Simulation summary

When the gas-phase EI fragmentation pathway S3 + e⁻ → S2 + S⁺ + 2e⁻ (parent molecule: trisulfur) is calculated with ωB97M-V//ωB97X-D3(BJ) (remark: not checked against measurements), the thermochemical threshold energy at 0 K is 12.90 eV.
When an S atom (in C2H5S; bonded to C, and to 2 Si of the surface) of reacted EtSH (split into C2H5S (on Si) and H (on Si)) on bare NiSi (010) substrate (Pnma axes, b < a, c) (at a coverage of 0.89/nm²) is calculated with PBEsol ΔSCF on r2SCAN+rVV10 geometries (remark: its lab check passed, but had no case like this; the thin slab distorts; the surface is metastable, as it has a lower form; other products may be lower), the core-level S 2p3/2 binding energy (from the Fermi level, calibrated to one measured line) is 162.82 eV.
We ran r2SCAN meta-GGA on interstitial N in wurtzite GaN (space group P63mc) (net spin 1 μB at charge 0 and 0 μB at charge -1) (remark: such values missed their lab check) and found that its emission width at 0 K (hole capture at charge -1) is 0.45 eV.
We ran PBEsol on r2SCAN geometries on an extra Sc atom in amorphous SiO2 (charge 0, mean over cells' lowest sites) (remark: not checked against measurements; a learned potential made the glass) and found that its solution energy (against bulk Sc) is 0.62 eV and its solution energy (against a free Sc atom) is -3.91 eV.
We ran RPBE//rev-vdW-DF2 on AlH2(CH3) adsorbed on Al-terminated Al3Ti(110) (remark: the same calculation in rev-vdW-DF2 missed its lab check on binding energies) and found that its harmonic free energy of adsorption at 10 Pa (200 °C) is -0.15 eV, its harmonic free energy of adsorption at 10 Pa (300 °C) is 0.11 eV and its harmonic free energy of adsorption at 10 Pa (400 °C) is 0.38 eV.
When the reaction Mo((CH3)3CN)Cl2* → MoCl2* + (CH3)3CN* on Mo(110) is calculated with harmonic transition-state theory on r2SCAN+rVV10//rev-vdW-DF2 (remark: the same calculation in rev-vdW-DF2 missed its lab check on barriers; a bond is so stretched that an adsorbate may be little more than its pieces), the log10 of the forward rate constant in s⁻¹ (200 °C) is 5.9, the log10 of the forward rate constant in s⁻¹ (300 °C) is 7.1 and the log10 of the forward rate constant in s⁻¹ (400 °C) is 7.9.
We ran binary-encounter-Bethe (BEB) theory on Hartree-Fock orbitals with an ωB97M-V threshold on gaseous Ge(OH)(hfac) (name: (hexafluoroacetylacetonato)(hydroxo)germanium) (remark: not checked against measurements) and found that its peak total electron-impact ionization cross section is 19.1 Å² and its electron energy at the peak of the ionization cross section is 106 eV.
When WZ GaN(0001) between N-terminated MoN(0001) plates with no voltage across them (8-cation-plane slab, MoN in the NiAs structure epitaxially strained to the slab, atomically abrupt contacts, no domain walls) is calculated with PBEsol on r2SCAN+rVV10 geometries (remark: the same calculation in r2SCAN+rVV10 missed its lab check; an electrode reconstructed; carriers spilled into the film in r2SCAN+rVV10, so barriers and fields reflect a pinned band edge, not the interface; includes any change in the interface's bonding), the change in the electron barrier on polarization switching (pointing away from the electrode minus toward it) is -2.17 eV.
When a monovacancy in Si (charge +1, spin 1/2, about D2d symmetry, nucleus: Si with 4 Si at 2.35 to 2.41 Å, 3.95 Å from the atom with the most spin, mean of 4 alike) is calculated with r2SCAN on HSE06 geometries (remark: the ground state is unsure; may not be the lowest state of this charge; not fully relaxed; not the lowest state that a search found), the net spin on the atom (in its Voronoi cell) is 0.006 electrons.
We ran r2SCAN+rVV10 on the reaction [C5H7O2]* + Ru(tmm)(CO)3 → [C5H7O2]Ru(tmm)(CO)2* + CO (Ru(tmm)(CO)3 = tricarbonyl(trimethylenemethane)ruthenium) at a full inhibitor layer of acetylacetone (enol) (bound by Hacac + OH* → C5H7O2* + H2O; 3.0 per nm²), less one molecule per cell, on hydroxylated monoclinic ZrO2(-111), with 4.5 bridging OH per nm² (1.33 nm² cell) (remark: not checked against measurements; the reference layer relaxed to a lower form) and found that its reaction energy (from the separated reactants to the adsorbed products) is 1.28 eV and its reaction energy (from the separated reactants to the separated products) is 1.18 eV.
When the reaction CH3CH2CH2CH3* → CH3CH2CH2CH2* + H* on Ru(10-15) is calculated with RPBE//rev-vdW-DF2 (remark: the reactant is unbound in this method, so this means little), the activation barrier from the adsorbed reactant is 0.72 eV.
When a Ga atom (bonded to 4 O; 3.30 Å from the defect) (the higher in coupling of 2 such) at an O vacancy (charge +2; the missing O was bonded to 4 Ga; nearest metals Ga at 2.1 Å, Ga at 2.1 Å, Ga at 2.1 Å, Ga at 2.2 Å and Ga at 3.3 Å) in amorphous In-Ga-O with In:Ga = 1:2 is calculated with r2SCAN meta-GGA (remark: such values missed their lab check; a learned potential made the glass; the sign means little, as η is near 1), the quadrupole coupling C_Q of ⁷¹Ga is 8.2 MHz and the field-gradient asymmetry η is 0.90.
When the reaction N-H* + HfCp(NMe2)3 → N-Hf(C5H5)(NMe2)2* + HNMe2 (first ligand exchange) on β-Si3N4(0001) substrate with reactive-site densities of 6.0 NH2/nm² and 6.0 NH/nm² (1.50 nm² surface cell) is calculated with RPBE//r2SCAN+rVV10 (remark: not checked against measurements; includes a rearrangement after desorption), the desorption energy of the gaseous product is -1.76 eV.
When the reaction O-[C3H9Si]* + CoCp2 → O-Co(C5H5)* + [C3H9Si]C5H5 (CoCp2 = bis(cyclopentadienyl)cobalt) at a full inhibitor layer of (dimethylamino)trimethylsilane (bound by SiMe3(NMe2) + H* → SiC3H9* + C2H7N; 2.8 per nm²), less one molecule per cell, on a-SiO2 slab with 4.1 surface OH per nm² (1.45 nm² surface unit cell, gas-phase pressure of 10 Pa) is calculated with transition-state theory on r2SCAN+rVV10 (remark: not checked against measurements; a structure isn't fully relaxed; from a constrained structure, not a true saddle; one patch of a glass that a learned potential made; the slab has a lower form; with estimated vibrations), the log10 of the prefactor of the reaction from the adsorbed state in s⁻¹ (250 °C) is 10.8 and the log10 of the rate constant of the reaction from the adsorbed state in s⁻¹ (250 °C) is -19.9.
We ran PBEsol on rescaled r2SCAN geometries on interstitial F in ScAl (space group Pm-3m) (P_F2 = 1 bar, solid solution only, compounds not considered) (remark: not checked against measurements; beyond the dilute limit, so only a formal value) and found that its log10 of the solubility in F atoms per host atom (100 °C) is 35.7, its log10 of the solubility in F atoms per host atom (400 °C) is 18.3 and its log10 of the solubility in F atoms per host atom (800 °C) is 10.3.
We ran r2SCAN with HSE06 band edges on a Co dopant on a C site in 3C-SiC (space group F-43m) (remark: such peaks were too low in GaN; this method missed its lab check on levels) and found that its emission peak if radiative (electron capture at charge +2) is 1.29 eV.
We ran LC-ωPBE-D3(BJ)/SMD//B3LYP-D4 on the aqueous cleavage of the Ge-Si bond of Ge(SiH3)(OH)2-SiH3 (a cluster model of SiGe) by HF (3 further explicit waters, etchant at 1 mol/L, associative path) (remark: this method missed its lab check; in ωB97M-V/SMD it lies below a neighboring minimum, so is no barrier from that side) and found that its Gibbs energy of the first transition state relative to the separated reactants (Ge-F forms and 2 H transfers, 25 °C) is 43.4 kJ/mol and its Gibbs energy of the third transition state relative to the separated reactants (2 H transfers, 25 °C) is 148.1 kJ/mol.
We ran scalar-relativistic r2SCAN on a free pair of neutral calcium and hafnium atoms (lowest-lying state found, rV(r)/(Z_1Z_2) in atomic units) (remark: not checked against measurements; lacks spin-orbit coupling, which matters here) and found that its screening function (1.6 Å apart) is 0.000904, its screening function (1.8 Å apart) is 0.000445, its screening function (2 Å apart) is 0.000202, its screening function (2.2 Å apart) is 7.77e-05, its screening function (2.4 Å apart) is 5e-06 and its screening function (2.6 Å apart) is -5e-05.
When an O atom (bonded to 2 Ga and 1 Zn; 3.54 Å from the defect) at an O vacancy holding one H (charge +1; as H on metal; the missing O was bonded to 3 Ga; nearest metals Ga at 1.7 Å, Ga at 2.0 Å, Ga at 2.2 Å, Ga at 3.5 Å and Ga at 3.5 Å) in amorphous indium gallium zinc oxide with an atomic ratio of In:Ga:Zn = 1:3:2 is calculated with LAK on r2SCAN geometries (remark: such values missed their lab check; a learned potential made the glass; the sign means little, as η is near 1), the quadrupole coupling C_Q of ¹⁷O is -4.30 MHz.
When gaseous AlH2(NH3)⁻ (in loosely held pieces, anion of: amminedihydridoaluminium) is calculated with ωB97M-V//ωB97X-D3(BJ), the ground-state spin multiplicity is 1.
We ran PBE0-D3(BJ)//ωB97X-D3(BJ) on the product complex that precedes separation into Si(OH)(CH3)3 and SiCl(OSiH3)3 in the vapor-phase SiCl(CH3)3 + Si(OH)(OSiH3)3 reaction (singlet; second reactant: a molecular model of a lone silanol; surface modeled: silica) (remark: not checked against measurements) and found that its enthalpy at 298 K relative to the separated reactants is -3.1 kJ/mol.
We ran PW6B95-D3(BJ)//ωB97X-D3(BJ) on gaseous CoH(OH)(CO)2(NO) (remark: spin-contaminated) and found that its energy of the triplet relative to the singlet is 29.0 kJ/mol.
We ran PBE0-D3(BJ)//ωB97X-D3(BJ) on the reactant complex of the gas-phase ligand exchange GaF3 + AlH(CH3)2 → GaHF2 + Al(CH3)2F (singlet) (remark: not checked against measurements) and found that its enthalpy at 298 K relative to the separated reactants is -189.9 kJ/mol.
When dissociative electron capture by gaseous IrH(PF3) to give Ir(PF3)⁻ and atomic hydrogen is calculated with ωB97M-V//ωB97X-D3(BJ) (remark: not checked against measurements; a ground state's spin is unsure), the thermochemical threshold energy at 0 K is 1.71 eV.